Task: estimate the rev-vdW-DF2 result for BaInPd [C2/m].
Answer: DOS within ~0.2 eV of E_F 0.673 states/eV per atom

Q: What does DFT (PBEsol) give for substitutional Cd on the Ga site (CdGa) in AlGaRu4Sc2 [P4/mmm] (1/4 substitution)?
A: The substitution energy is 1.89 eV.